Simulation summary

low-density amorphous InGaZnO₄ (5.53 g/cm³), Ga atom (neighbours O at 1.87, 1.87 and 1.88 Å; H at 1.57 Å; nearest metal Zn at 2.94 Å; 1.57 Å from the defect) at an O vacancy holding one H (charge -1; as H on metal; the missing O was bonded to 2 In and 1 Ga; nearest metals In at 1.9 Å, Ga at 1.9 Å, In at 2.1 Å, Zn at 3.9 Å and Zn at 3.9 Å)
functional: LAK on r2SCAN geometries
remark: such values missed their lab check; a learned potential made the glass; metals trap two of the electrons, and in HSE06 such forms are almost never as stable as charge +1; the sign means little, as η is near 1
⁷¹Ga QCC (C_Q): -17.7 MHz
quadrupolar asymmetry: 0.98